DFT results

With LAK on r²SCAN geometries, we obtain for a Ga atom (bonded to 4 O; to 5 O without the defect; 2.06 Å from the defect) at an O vacancy (charge 0; the missing O was bonded to 4 Ga; nearest metals Ga at 2.0 Å, Ga at 2.1 Å, Ga at 2.3 Å, Ga at 2.3 Å and Ga at 3.1 Å) in Ga2O3 (amorphous) (remark: such values missed their lab check; a learned potential made the glass; the sign means little, as η is near 1) a ⁷¹Ga quadrupole coupling C_Q (eQV_zz/h) of -20.5 MHz.
With r²SCAN+rVV10//rev-vdW-DF2, we obtain for HfH(cyclo[CCHCHCHCH])Cp adsorbed on Hf/N-terminated HfN(100) (remark: the same calculation in rev-vdW-DF2 missed its lab check) a formation energy referenced to solid Hf and gas-phase CH4 and H2 of 8.43 eV.
With r²SCAN, we obtain for an added N atom (bonded to 2 Si at 1.64 to 1.67 Å and 1 Ti at 1.98 Å; 1.9 Å into the amorphous SiO2 from the electrode's outer plane) at N on O's site (1.9 Å into the amorphous SiO2 from the electrode's outer plane) in a stack of TiN(001)/a-SiO2/TiN(001) stack with 1.7 extra O atoms per nm² (remark: one small model of the interface) a nitrogen net charge from Bader partitioning of the ground-state density of -2.20 e and a number of extra electrons on the core-ionised atom in bands within approximately 1 eV of the Fermi level of -0.01.
Calculations on a freestanding [001]-oriented nanowire, 1.51 nm in diameter, of NiSi in Pnma (84-atom Ni42Si42 repeat unit) with PBEsol on rescaled r²SCAN geometries (remark: partly reconstructed from the ideal cut) yield a g(EF), electronic density of states per atom at the Fermi level of 0.366 states/(eV atom).
Calculations on O_i point defect near the interface of a-Al2O3 on a-InGa3Zn2O8 (interface 1, depth 5.8 Å (a-InGa3Zn2O8), coordinated by 1 O at charge +2 and by 1 Ga, 2 In, 1 Zn at charge -2) with HSE06 (remark: one site in one model; the defect moves or rebonds away from this site; its depth differs with its charge) yield a total spin magnetic moment (q = -1) of 1 μ_B, a nearest-neighbour distance of the O atom (O–Ga), q = -1 of 1.917 angstrom, a net atomic charge on the O atom from IAO population analysis, charge state -1 of -0.90 e and a peak single-atom spin from Hirshfeld population analysis, on O, in the -1 charge state of 0.84 μ_B.
Calculations on B on Al's site next to Zr on Al's site in wurtzite AlN in P63mc (charge 0, spin 1/2, about C1 symmetry, nucleus: Zr with 5 N at 2.08 to 2.77 Å, part of the defect and with the most spin) with DD-PBE0 on HSE06 geometries (remark: hardly checked against measurements for such a metal; the orbital term is left out, and may be large; the isotropic part lacks core polarization) yield a b(⁹¹Zr) (axial hf coupling, A∥ = a + 2b) of -14.4 MHz.
Calculations on initially bare CoSi2(111), ending in a Si-Co-Si trilayer, after adsorbing 12.8 N per nm² (1.10 nm² cell) with r²SCAN+rVV10 (remark: a rebuilt layer, which a real surface needn't reach; from a provisional projection) yield a ⟨ICOHP⟩ of N–Si bonds, added N bound to 3 Si of -7.70 eV and a mean ICOBI per N–Si bond, added N with 3 Si neighbours of 0.78.
With RPBE, we obtain for PH3 on clean Nb(110) (coverage 0.81 per nm², reacted: split into P (on Nb) and 3 × H (on Nb), 3 P-H bonds opened) (remark: the same calculation in r2SCAN+rVV10 missed its lab check; other products may be lower) a reaction energy for chemisorption from the gas, with reaction at the surface (negative = exothermic) of -3.72 eV.
Calculations on the gas-phase dissociation W(CO)4(PMe3)⁻ → W(CO)3(PMe3)⁻ + CO with ωB97M-V//ωB97X-D3(BJ) (remark: not checked against measurements) yield a dissociation energy (T = 0 K) of 2.18 eV.
Calculations on an O atom (bonded to 3 In; 2.38 Å from the defect) at interstitial H (charge -1; as H on metal; nearest metals In at 2.0 Å, In at 2.1 Å, In at 2.1 Å, In at 2.4 Å and In at 4.0 Å) in amorphous In-Ga oxide (In:Ga = 3:1) with LAK on r²SCAN geometries (remark: such values missed their lab check; a learned potential made the glass; usually not the lowest form at this charge) yield a ¹⁷O quadrupolar coupling constant C_Q of 5.68 MHz.
With ωB97M-V//ωB97X-D3(BJ), we obtain for the homogeneous gas reaction SiH(CH3)3 + CH3 → Si(CH3)3 + CH4 (abstraction route) a ΔrH(298 K) of -39.0 kJ mol⁻¹, a molar Gibbs energy change on reaction at 100 °C and a pressure of 1 bar of -37.6 kJ mol⁻¹, a molar Gibbs energy change on reaction at 200 °C and a pressure of 1 bar of -36.9 kJ mol⁻¹, a molar Gibbs energy change on reaction at 300 °C and a pressure of 1 bar of -35.9 kJ mol⁻¹ and a molar Gibbs energy change on reaction at 400 °C and a pressure of 1 bar of -34.7 kJ mol⁻¹.
With HSE06, we obtain for interstitial Au in zinc-blende BP in F-43m (remark: a lower state may be missing; spin-orbit coupling matters here, and is left out; less sure for a partly filled d or f shell; a charge may not be stable; this method missed its lab check) a (+1/0) thermodynamic transition level above the valence band edge of 1.45 eV and a (+1/0) thermodynamic transition level below the conduction band edge of 0.51 eV.
Calculations on inward diffusion of B at the Si-terminated (021) facet of C49-TiSi2 (axes a < c < b, 1.2 B atoms/nm², from its most stable site on the surface to that up to 2.37 Å deep) with r²SCAN+rVV10 on rescaled rev-vdW-DF2 geometries (remark: not checked against measurements; the real surface would probably be partly covered by its own adatoms; the saddle leads to a state with a displaced host atom) yield an energy barrier for the entire pathway, neglecting zero-point vibrational energy of 1.57 eV.
Calculations on aqueous Si-N bond scission in Si(NH2)(OH)2-N(SiH3)2 (a cluster representing silicon nitride) by H3PO4 in the presence of H3O⁺ (1 M pre-complexed etchant, +3 explicit H2O, associative route) with ωB97M-V/SMD//B3LYP-D4 (remark: this method missed its lab check) yield an electronic energy of the product complex relative to the isolated reactants of -109.1 kJ mol⁻¹.
Calculations on SiH3N(CH3)2 adsorbed on Si-terminated tetragonal MoSi2(112) precovered with 4.0 PF3 per nm² (1.24 nm² cell) with rev-vdW-DF2 (remark: this method missed its lab check on clean surfaces; the surface itself rearranges; the layer rearranges into a lower form than its reference; an adsorbed state may be short-lived; the layer has a lower arrangement that the search missed; the search may have missed a lower arrangement of the layer) yield an adsorption energy, with more negative values meaning stronger binding of -0.48 eV.
With HSE06 ΔSCF on r²SCAN+rVV10 geometries, we obtain for an O atom (bonded to C, and to Hf of the surface; O-C 1.19 Å, O-surface Hf 2.32 Å) of intact adsorbed CoCp(CO)2 on bare monoclinic-phase HfO2 (-111) substrate (adsorption density 0.76 nm⁻²) (remark: not checked against measurements) a core-level O 1s binding-energy shift (relative to O bonded to C in gaseous CoCp(CO)2) of -0.94 eV.